LuGaAl2O6 in R3 / HSE06 / computed direct band gap 5.524 eV
In₅GaSe₆ (indium gallium selenide), freestanding sheet, under an in-plane biaxial strain of +1.5% / PBEsol / computed direct band gap 1.444 eV
trigonal CaZn₂P₂ (calcium zinc phosphide) in P-3m1, +2% equibiaxial strain in (0001) / LDA / computed direct band gap 0.608 eV
Zr3S4Se2, sheet / HSE06 / computed direct band gap 1.641 eV
monoclinic SnPtS₄ (tin platinum sulfide) in P2/m, 4 GPa / HSE06@PBE / computed direct band gap 0.946 eV
3R-WSe2 in R3m, at 1 GPa / r2SCAN+rVV10 / computed direct band gap 1.828 eV; vs experiment: WSe2 (2H, P63/mmc) at ambient pressure: smallest direct gap 1.71 eV (77 K, A exciton transition energy, exciton binding not added)
monoclinic In₆AlN₇ (indium aluminum nitride) in C2/m / r2SCAN+rVV10 / computed direct band gap 1.605 eV
trigonal W₂Mo₂Se₃Te₅ in P3m1, shear strain of +3.38% between the [1-100] and [0001] directions / HSE06@PBE / computed direct band gap 1.273 eV